Q: What does transition-state theory on r2SCAN+rVV10 (no better than guessing on published processes) give for the initial uptake of HfCl4 after the inhibitor butylphosphonic acid (100 Pa; a full layer wherever it stays) on bare Cu(111) versus amorphous SiO2 with 4.1 OH per nm² (precursor at 10 Pa) (remark: this method missed its lab check on sticking probabilities; first steps on ideal surfaces, not a film's selectivity; one patch of a glass that a learned potential made; the limits are for a further step that takes 1 s or no time; the slab has a lower form; this approach missed its lab check on selectivity; uptake on Cu(111) is rough; uptake on SiO2 may be too high)?
A: The lower bound on log10 of the ratio of uptake rates, Cu(111) to SiO2, at 150 °C is -15.8, the lower bound on log10 of the ratio of uptake rates, Cu(111) to SiO2, at 250 °C is -16.0, the lower bound on log10 of the ratio of uptake rates, Cu(111) to SiO2, at 350 °C is -16.1, the upper bound for the uptake rate on Cu(111) relative to that on SiO2, as log10, at 150 °C is -8.9, the upper bound for the uptake rate on Cu(111) relative to that on SiO2, as log10, at 250 °C is -7.9 and the upper bound for the uptake rate on Cu(111) relative to that on SiO2, as log10, at 350 °C is -7.2.